{"compound": "NaCl-type barium oxide", "lab value": "BaO (phase not stated): electron mass 0.59 m_e (600 K, Hall mobility)", "method": "r2SCAN, without spin-orbit coupling, over all directions", "m_e* [m_0]": 0.51}
{"compound": "zirconium monobromide", "space_group": "R-3m, #166", "system": "(0001) surface plane", "method": "r²SCAN", "DFT-r2SCAN adsorption energy of atomic hydrogen [eV]": -0.35, "adsorption energy of OOH calculated with the r²SCAN functional [eV]": 5.28, "r2SCAN adsorption energy of H relative to that of OOH [eV]": -5.63}
{"compound": "RaTiO3", "space_group": "R3m, #160", "method": "r2SCAN+rVV10", "B_0 [GPa]": 104}
{"compound": "Zr5In3Si", "space_group": "P63/mcm", "system": "(11-22) surface", "method": "r2SCAN+rVV10", "E_surf [J m-2]": 1.84}
{"compound": "Nb4ZnSi", "space_group": "P4/mcc", "method": "r²SCAN", "ρ [g cm⁻³]": 7.80, "signed distance to the hull of all other phases (positive above) [meV per atom]": 48, "cohesive energy per atom [eV/atom]": 5.66, "N(E_F) [per eV per atom]": 0.64}
{"compound": "alpha-diniobium carbide", "space_group": "Pnma, #62", "system": "O in an interstitial position (O_i)", "method": "r²SCAN", "binding energy for single-O insertion [eV]": 3.39, "ΔV_rel(O_i) [Å^3]": 1.9, "difference in total cell magnetic moment (with minus without one interstitial O atom) [μ_B]": 0.00}
{"compound": "TiSnO4", "space_group": "Cmmm, #65", "method": "r2SCAN+U", "net magnetic moment μ [μ_B/atom]": 0.00}
{"compound": "Nb8Rh23Ag", "space_group": "P4/mmm, #123", "method": "r²SCAN", "shear modulus of elasticity [GPa]": 149, "Young's modulus [GPa]": 376}